We ran r2SCAN-D4//ωB97X-D3(BJ) on the gas-phase dissociative ionization e⁻ + MoCp2Me2 → MoCp2Me + CH3⁺ + 2 e⁻ (remark: not checked against measurements) and found that its minimum energy thermochemically required for the reaction at 0 K is 11.85 eV. We ran PBE0-D3(BJ)//ωB97X-D3(BJ) on the electron-induced dipolar dissociation of gaseous RuO(OH) into O⁻ and Ru(OH)⁺ (remark: not checked against measurements; a ground state's spin is unsure) and found that its minimum energy thermochemically required for the reaction at 0 K is 11.28 eV. When the gas-phase dissociative electron attachment e⁻ + ZrCl3(NHtBu) → ZrCl3⁻ + NHtBu is calculated with PBE0-D3(BJ)//ωB97X-D3(BJ) (remark: not checked against measurements; a ground state's spin is unsure), the minimum energy thermochemically required for the reaction at 0 K is 2.79 eV. We ran ωB97M-V//ωB97X-D3(BJ) on the gas-phase ion-pair formation e⁻ + SnCl2Br → SnClBr⁺ + Cl⁻ + e⁻ (remark: not checked against measurements) and found that its minimum energy thermochemically required for the reaction at 0 K is 8.01 eV. When the gas-phase dissociative ionization e⁻ + SnMe2 → SnMe + CH3⁺ + 2 e⁻ is calculated with ωB97M-V//ωB97X-D3(BJ) (remark: not checked against measurements), the minimum energy thermochemically required for the reaction at 0 K is 12.10 eV. When the gas-phase dissociative electron attachment e⁻ + TaMe3 → TaMe2 + CH3⁻ is calculated with ωB97M-V//ωB97X-D3(BJ) (remark: not checked against measurements; a ground state's spin is unsure; spin-contaminated), the minimum energy thermochemically required for the reaction at 0 K is 3.06 eV. We ran PBE0-D3(BJ)//ωB97X-D3(BJ) on electron ionization of gaseous Co(SiCl3)(CO) with neutral loss of Co(CO) to leave SiCl3⁺ and 2 free electrons (remark: not checked against measurements) and found that its minimum energy thermochemically required for the reaction at 0 K is 10.96 eV. We ran CCSD(T)//ωB97X-D3(BJ) on the polar dissociation of an isolated TaO(OH)3 molecule to TaO(OH)2⁺ and OH⁻ by electron impact (remark: not checked against measurements) and found that its minimum energy thermochemically required for the reaction at 0 K is 11.48 eV. When the gas-phase dissociative ionization e⁻ + BH3(py) → BH2(py)⁺ + H + 2 e⁻ (py: pyridine) is calculated with ωB97M-V//ωB97X-D3(BJ) (remark: not checked against measurements), the minimum energy thermochemically required for the reaction at 0 K is 8.99 eV. We ran r2SCAN-D4//ωB97X-D3(BJ) on the gas-phase dissociative ionization e⁻ + Ru(acac)2(CO)2 → Ru(acac)(CO)2⁺ + acac + 2 e⁻ (acac: acetylacetonato) (remark: not checked against measurements) and found that its minimum energy thermochemically required for the reaction at 0 K is 10.80 eV. We ran B2GP-PLYP-D3(BJ)//ωB97X-D3(BJ) on the gas-phase dissociative ionization e⁻ + AsH2(OMe) → AsH2 + OCH3⁺ (rearranged) + 2 e⁻ (remark: not checked against measurements) and found that its minimum energy thermochemically required for the reaction at 0 K is 10.00 eV. When the gas-phase ion-pair formation e⁻ + TeHCl → TeH⁺ + Cl⁻ + e⁻ is calculated with PBE0-D3(BJ)//ωB97X-D3(BJ) (remark: not checked against measurements), the minimum energy thermochemically required for the reaction at 0 K is 8.05 eV. We ran ωB97M-V//ωB97X-D3(BJ) on the gas-phase dissociative electron attachment e⁻ + CuH(vtms) → CuH⁻ + SiMe3(vinyl) (vtms: vinyltrimethylsilane) (remark: not checked against measurements) and found that its minimum energy thermochemically required for the reaction at 0 K is 0.86 eV. We ran r2SCAN-D4//ωB97X-D3(BJ) on the gas-phase dissociative electron attachment e⁻ + InH(NEtMe) → InH + NEtMe⁻ (remark: not checked against measurements) and found that its minimum energy thermochemically required for the reaction at 0 K is 0.60 eV. We ran CCSD(T)//ωB97X-D3(BJ) on the gas-phase dissociative electron attachment e⁻ + SiMe2(CF3) → SiMe(CF3) + CH3⁻ (remark: not checked against measurements) and found that its minimum energy thermochemically required for the reaction at 0 K is 2.61 eV. When S⁻ production by DEA to gas-phase ReS2 with ReS as the neutral fragment is calculated with r2SCAN-D4//ωB97X-D3(BJ) (remark: not checked against measurements; a ground state's spin is unsure), the minimum energy thermochemically required for the reaction at 0 K is 3.15 eV. When the gas-phase dissociative ionization e⁻ + Ru(CO)3(CNMe) → Ru(CO)3⁺ + CNMe + 2 e⁻ (CNMe: methyl isocyanide) is calculated with B2GP-PLYP-D3(BJ)//ωB97X-D3(BJ) (remark: not checked against measurements), the minimum energy thermochemically required for the reaction at 0 K is 9.95 eV. We ran PBE0-D3(BJ)//ωB97X-D3(BJ) on the gas-phase dissociative ionization e⁻ + GaCl(NEtMe) → Ga(NEtMe) + Cl⁺ + 2 e⁻ (remark: not checked against measurements) and found that its minimum energy thermochemically required for the reaction at 0 K is 15.52 eV. We ran ωB97M-V//ωB97X-D3(BJ) on the ClF2 + F⁺ + 2e⁻ channel in the electron ionization of gas-phase ClF3 (remark: not checked against measurements) and found that its minimum energy thermochemically required for the reaction at 0 K is 19.44 eV. When dissociative electron attachment to gas-phase LaOCl yielding LaCl⁻ + O is calculated with PBE0-D3(BJ)//ωB97X-D3(BJ) (remark: not checked against measurements), the minimum energy thermochemically required for the reaction at 0 K is 6.53 eV. We ran ωB97M-V//ωB97X-D3(BJ) on dissociative electron attachment to gas-phase AuCl(PF3) yielding Au(PF3)⁻ + Cl (remark: not checked against measurements) and found that its minimum energy thermochemically required for the reaction at 0 K is 2.63 eV. When the gas-phase dissociative electron attachment e⁻ + MoF2Cl3 → MoFCl3 + F⁻ is calculated with r2SCAN-D4//ωB97X-D3(BJ) (remark: not checked against measurements), the minimum energy thermochemically required for the reaction at 0 K is 0.53 eV. When dissociative electron attachment to gas-phase InHFCl yielding InHF⁻ + Cl is calculated with CCSD(T)//ωB97X-D3(BJ) (remark: not checked against measurements), the minimum energy thermochemically required for the reaction at 0 K is 1.88 eV. We ran PBE0-D3(BJ)//ωB97X-D3(BJ) on the reaction CoH2F(g) + e⁻ → CoH2⁺(g, rearranged) + F⁻(g) + e⁻ (remark: not checked against measurements; a ground state's spin is unsure; a species has a lower, rearranged form) and found that its minimum energy thermochemically required for the reaction at 0 K is 7.20 eV. When the gas-phase dissociative ionization e⁻ + CH2NMe2 → NMe2⁺ + CH2 + 2 e⁻ (parent molecule: dimethylaminomethyl radical) is calculated with CCSD(T)//ωB97X-D3(BJ) (remark: not checked against measurements; a ground state's spin is unsure; the ion is taken intact, though it has a lower isomer), the minimum energy thermochemically required for the reaction at 0 K is 13.02 eV. We ran PBE0-D3(BJ)//ωB97X-D3(BJ) on the gas-phase dissociative ionization e⁻ + InH(NMe2) → InH⁺ + NMe2 + 2 e⁻ (remark: not checked against measurements) and found that its minimum energy thermochemically required for the reaction at 0 K is 8.97 eV. We ran PBE0-D3(BJ)//ωB97X-D3(BJ) on H⁻ production by DEA to gas-phase SiHClBr with SiClBr as the neutral fragment (remark: not checked against measurements) and found that its minimum energy thermochemically required for the reaction at 0 K is 1.49 eV. When the Al(NiPr2) + Cl⁺ + 2e⁻ channel in the electron ionization of gas-phase AlCl(NiPr2) is calculated with B2GP-PLYP-D3(BJ)//ωB97X-D3(BJ) (remark: not checked against measurements), the minimum energy thermochemically required for the reaction at 0 K is 16.21 eV. We ran CCSD(T)//ωB97X-D3(BJ) on the gas-phase dissociative ionization e⁻ + B(tBu)Cl2 → BCl2 + tBu⁺ + 2 e⁻ (remark: not checked against measurements) and found that its minimum energy thermochemically required for the reaction at 0 K is 10.98 eV. When the gas-phase ion-pair formation e⁻ + HfCl4(OMe2) → HfCl3(OMe2)⁺ + Cl⁻ + e⁻ is calculated with r2SCAN-D4//ωB97X-D3(BJ) (remark: not checked against measurements), the minimum energy thermochemically required for the reaction at 0 K is 7.11 eV. We ran ωB97M-V//ωB97X-D3(BJ) on the GeH + Br⁺ + 2e⁻ channel in the electron ionization of gas-phase GeHBr (remark: not checked against measurements) and found that its minimum energy thermochemically required for the reaction at 0 K is 15.08 eV. When the electron-induced dipolar dissociation of gaseous IrI4 into I⁻ and IrI3⁺ is calculated with B2GP-PLYP-D3(BJ)//ωB97X-D3(BJ) (remark: not checked against measurements; a ground state's spin is unsure), the minimum energy thermochemically required for the reaction at 0 K is 7.16 eV.